First-principles data

1. TaNbC2 (space group P-1), neutral H in an interstitial position, 32 atoms/cell: r2SCAN+SOC density of states within about 0.4 eV of the Fermi level 0.301 states/eV per atom
2. Zr3NbN4 (space group R-3m): DFT (PBEsol) energy of formation -1.74 eV/atom
3. Cr5Ir (space group P4/mmm): PBEsol+DMFT largest lasting moment of a d shell in the paramagnet 0.414 μB, largest instantaneous moment of a d shell 2.023 μB, mass enhancement of the quasiparticles 1.314
4. Co2Ni2GeSi3 (space group Fmm2): DFT-LDA net moment 0.07 μB/atom
5. Hf2ZrNbN3 (space group R3m): OFR2 density of states within about 0.2 eV of the Fermi level 0.479 states/eV per atom
6. WMoS2Te2 (space group Pm): TASK hole mass (harmonic mean over directions) 0.834 m_e, median energy of the optical transitions 3.936 eV
7. hexagonal LiO, W on the Li site (site 2 of 2), on 1 of 16 sublattice sites: DFT (r2SCAN) substitution energy -6.11 eV
8. PdAgO3 (space group Cmmm), neutral vacancy on the O sublattice (3-fold site), 30 atoms/cell: DFT (r2SCAN) mean outward shift of the defect site's first shell of neighbours -0.135 Å, largest shift of a host atom 0.258 Å